Zn4Sr3Ge4 (space group Immm) | r2SCAN | real part of the relative permittivity at 633 nm 12 | imaginary part of the dielectric constant at a wavelength of 633 nm 16
AuAg5Te4 (space group C2/m) | r2SCAN+rVV10 | real part of the relative permittivity at 633 nm 8.6 | imaginary part of the dielectric constant at a wavelength of 633 nm 13
Ga3Pt4Sr2P (space group P-4m2) | r2SCAN | real part of the relative permittivity at 633 nm -9.0 | imaginary part of the dielectric constant at a wavelength of 633 nm 17
Ca5MgCu4 (space group C2/m) | r2SCAN | real part of the relative permittivity at 633 nm -10 | imaginary part of the dielectric constant at a wavelength of 633 nm 5.5
CuEu (space group Pm-3m) | r2SCAN | real part of the relative permittivity at 633 nm 2.9 | imaginary part of the dielectric constant at a wavelength of 633 nm 8.0
AlMo14Nb (space group Cmmm) | r2SCAN | real part of the relative permittivity at 633 nm -2.9 | imaginary part of the dielectric constant at a wavelength of 633 nm 31
TcPaSiH2 (space group Cmcm) | r2SCAN | real part of the relative permittivity at 633 nm -0.30 | imaginary part of the dielectric constant at a wavelength of 633 nm 23
Y8Si5As (space group I-4) | r2SCAN | real part of the relative permittivity at 633 nm 3.2 | imaginary part of the dielectric constant at a wavelength of 633 nm 15
Au4La3Ge4 (space group Immm) | r2SCAN | real part of the relative permittivity at 633 nm 3.6 | imaginary part of the dielectric constant at a wavelength of 633 nm 17
Nb4BaO5F (space group P4/mmm) | r2SCAN | real part of the relative permittivity at 633 nm 7.7 | imaginary part of the dielectric constant at a wavelength of 633 nm 7.3
Cu3Au-type Mn3Ge | r2SCAN | real part of the relative permittivity at 633 nm 4.1 | imaginary part of the dielectric constant at a wavelength of 633 nm 22
Pt2ZnAl (space group I4/mmm) | r2SCAN | real part of the relative permittivity at 633 nm -5.0 | imaginary part of the dielectric constant at a wavelength of 633 nm 9.1